Ni2AsP [P21/c]; r2SCAN; Ni 3d PDOS at E_F (states/eV/Ni atom) 0.39; As 4s PDOS at E_F (states/eV/As atom) 0.051; As 4p PDOS at E_F (states/eV/As atom) 0.25; P 3p PDOS at E_F (states/eV/P atom) 0.24
potassium scandium neptunium sulfide K2Sc2NpS6 [C2/m]; r2SCAN+rVV10; V_zz at the K nucleus -2.06 ×10²¹ V/m²; asymmetry parameter of the electric field gradient at K 0.01; K NQCC (absolute value) 3.01 MHz; highest nuclear quadrupole resonance frequency of potassium 1.50 MHz; V_zz at the Sc nucleus 0.45 ×10²¹ V/m²; asymmetry parameter of the electric field gradient at Sc 0.37